First-principles data

PBE+D3(BJ) predicts that TaWS₂Se₂ in No. 156 (-3% biaxial strain in the (0001) plane) has a strain perpendicular to the (0001) plane of 0.890 %.
PBEsol gives berlinite (AlPO₄) in No. 152 (-1.6% biaxial strain in the (0001) plane) a strain perpendicular to the (0001) plane of 0.375 %.